Simulation summary

crystal  symmetry  case  functional  remark  result
TaNb5C3Te6  Cm  -  optB86b-vdW  -  near-Fermi-level density of states (DOS, window half-width ≈ 0.4 eV) 0.347 states/eV per atom
WFeIr6  P4/mmm  -  vdW-DF-cx  -  near-Fermi-level density of states (DOS, window half-width ≈ 0.4 eV) 0.706 states/eV per atom; largest on-site spin moment 2.916 Bohr magnetons
CrPt12Zn3  P4/mmm  under biaxial strain of -1.5% in the (001) plane  r²SCAN  -  near-Fermi-level density of states (DOS, window half-width ≈ 0.4 eV) 0.784 states/eV per atom; spin polarization around the Fermi energy 13.36 %; largest on-site spin moment 2.989 Bohr magnetons; strain energy 6.250 meV/atom; mean in-plane stress σ∥ (positive = tensile) -4.709 GPa
MgMnRu2  R-3m  -  HSE  -  near-Fermi-level density of states (DOS, window half-width ≈ 0.4 eV) 0.611 states/eV per atom; spin polarization around the Fermi energy -25.28 %; largest on-site spin moment 4.074 Bohr magnetons
MgIrAgIn  P-42m  -  DFT-LDA  -  near-Fermi-level density of states (DOS, window half-width ≈ 0.4 eV) 0.363 states/eV per atom
Ni7PtSn8  P-3m1  under uniaxial strain of -1.5% in the [1-100] direction  HSE  -  near-Fermi-level density of states (DOS, window half-width ≈ 0.4 eV) 0.343 states/eV per atom; strain energy 1.279 meV/atom; uniaxial stress σ (positive in tension) -1.636 GPa
Y5Ti3N8  R-3m  under uniaxial strain of +1.6% in the [1-100] direction  DFT-LDA  -  near-Fermi-level density of states (DOS, window half-width ≈ 0.4 eV) 0.286 states/eV per atom
TiAlMo12  P2/m  at a pressure of 6 GPa  GGA-PBEsol  -  near-Fermi-level density of states (DOS, window half-width ≈ 0.4 eV) 0.605 states/eV per atom
Zr2TiCo2Si3  Cmc21  -  r2SCAN+rVV10  -  near-Fermi-level density of states (DOS, window half-width ≈ 0.4 eV) 0.727 states/eV per atom
Sr2LuInTe4  Imma  C2/m site ordering, fraction of unlike pairs = 62%  AM05  -  near-Fermi-level density of states (DOS, window half-width ≈ 0.4 eV) 0.195 states/eV per atom
AlMo  C2/m  -  LDA (VWN)  -  near-Fermi-level density of states (DOS, window half-width ≈ 0.4 eV) 0.610 states/eV per atom
CrMo2O8  P-3m1  -  r2SCAN+rVV10+SOC  -  near-Fermi-level density of states (DOS, window half-width ≈ 0.4 eV) 0.298 states/eV per atom; largest on-site spin moment 2.020 Bohr magnetons; maximum on-site orbital magnetic moment (absolute value) 0.052 Bohr magnetons
IrAlO4  I41md  -  GGA-PBEsol  -  near-Fermi-level density of states (DOS, window half-width ≈ 0.4 eV) 0.334 states/eV per atom
TaAlSi  P21/m  -  BEEF-vdW  -  near-Fermi-level density of states (DOS, window half-width ≈ 0.4 eV) 0.368 states/eV per atom
TiVNi2Si4  I4/mmm  -  r²SCAN  -  near-Fermi-level density of states (DOS, window half-width ≈ 0.4 eV) 0.565 states/eV per atom; energy per atom referenced to the P4/mmm-ordered phase with 33% unlike pairs 20.38 meV/atom
Th3P4-type La3Te4  -  under uniaxial strain of +2% in the [110] direction  HSE12  doubtful: the result may owe much to the strain of another method's geometry  near-Fermi-level density of states (DOS, window half-width ≈ 0.4 eV) 0.581 states/eV per atom
CeAs5  P21/m  at a pressure of 4.5 GPa  PBEsol+SOC  -  near-Fermi-level density of states (DOS, window half-width ≈ 0.4 eV) 1.372 states/eV per atom; largest on-site spin moment 0.113 Bohr magnetons; maximum on-site orbital magnetic moment (absolute value) 0.098 Bohr magnetons
VCrMo2C2N2  P-3m1  -  GGA-PBEsol  -  near-Fermi-level density of states (DOS, window half-width ≈ 0.4 eV) 0.393 states/eV per atom
LaYRh2In4  C2/m  -  r²SCAN  -  near-Fermi-level density of states (DOS, window half-width ≈ 0.4 eV) 0.469 states/eV per atom
La3Au3Al4Ga2  Cm  applied [001]–[010] shear of +1.8%  GGA-PBEsol  -  near-Fermi-level density of states (DOS, window half-width ≈ 0.4 eV) 0.519 states/eV per atom; strain energy 0.627 meV/atom; stress in shear 0.504 GPa
WMoRe2Te8  Imm2  -  SG4  doubtful: the average over energy may be far from the value at the Fermi level itself, and can even change the other way  near-Fermi-level density of states (DOS, window half-width ≈ 0.4 eV) 0.569 states/eV per atom
Ti5P6  Cmmm  -  r²SCAN  -  near-Fermi-level density of states (DOS, window half-width ≈ 0.4 eV) 0.537 states/eV per atom
La3Pd4Pb4  Immm  -  GGA-PBEsol  -  near-Fermi-level density of states (DOS, window half-width ≈ 0.4 eV) 0.594 states/eV per atom
InAl2N2As  P3m1  -  r²SCAN  -  near-Fermi-level density of states (DOS, window half-width ≈ 0.4 eV) 0.175 states/eV per atom